Formula, Space group, System, Functional, Remark, Result
MoIr5Al4, P4/mmm, -, PET-OMAD-S (machine-learned potential), -, "elastic stiffness coefficient c44 155.7 GPa; Poisson's ratio (Voigt–Reuss–Hill average) 0.286; speed of sound (longitudinal, polycrystalline) 5.363 km/s; transverse sound velocity vt of the polycrystalline aggregate 2.937 km/s; θD from the mean sound velocity 408.4 K"
tantalum tungsten molybdenum arsenide (TaW2MoAs4), Amm2, -, DFT (PBEsol), -, resistivity ρ at 300 K 24 μΩ cm
Sc-Ru-Co-In compound ScRuCoIn, F-43m, -, PET-OMat-S (machine-learned potential), without LO-TO splitting, highest phonon wavenumber at q = 0 (without LO–TO splitting) 220 cm^-1
Zr-Ag-Al compound Zr2AgAl, Pmmm, -, DFT (PBEsol), -, calculated band gap Eg 0.0 eV
Ba-Zn-Al compound BaZnAl3, I-4m2, -, DFT (PBEsol), -, lowest ω_opt(Γ) (< 0 if imaginary) 78.18 cm^-1; 300 K lattice-scattering resistivity in the basal plane 19.49 μΩ cm; phonon resistivity ρph parallel to c at room temperature 29.35 μΩ cm; total EPC strength λ 0.402; electronic mean free path at room temperature 8.450 nm
Al1 Ge1 P1, P3m1, -, hybrid DFT (HSE06), -, ΔEf -0.4 eV atom⁻¹
Ni-Co-Pd compound Ni2Co3Pd, P-6m2, -0.5% (11-20) biaxial strain, hybrid DFT (HSE06), doubtful: the cell isn't fully relaxed, magnetic moment 1.4 μB per atom
Bi1 S1 Sb1 Se1 Te1, Cm, +1% (100) biaxial strain, HSE06+D3(BJ), -, calculated direct band gap 0.573 eV
Ni-Cu-Pt compound Ni3CuPt2, C2/m, -, hybrid DFT (HSE06), -, cell volume per atom 13 Å³/atom
Pt2 S1 Se1 Te2, R3m, -, rVV10, -, ΔEf 0.0 eV atom⁻¹
H6 K1 Na1 Rb1 Rh1, P3m1, -, MACE-MPA-0 (machine-learned potential), -, bulk elastic modulus 17 GPa
F2 Pd1 S6, C2/m, -, r²SCAN+rVV10, -, ρ_calc 3.203 g/cc; average nearest-neighbor distance 2.022 Å; a-axis lattice constant 7.999 Å; unit-cell parameter b 11.28 Å; c 4.086 Å; β (conventional cell) 108.8 degrees